Formula	System	Functional	Remark	Cu 2p3/2 core-level binding energy (CLBE, Fermi-level reference, aligned to one measured peak) [eV]	Binding energy offset of the copper 2p3/2 photoemission peak from the substrate's own peak [eV]
clean Cu(100)	surface Cu atom (bonded to 8 Cu, and to In of the adsorbate; level with the adsorbate-free surface's top heavy atom; one of 2 alike) beside reacted InMe3 (split into CH3In (on Cu) and 2 × CH3 (on Cu)), surface concentration Γ = 0.99 nm⁻²	PBEsol ΔSCF on r²SCAN+rVV10 geometries	its lab check passed, but had no case like this; other products may be lower	932.79	-0.02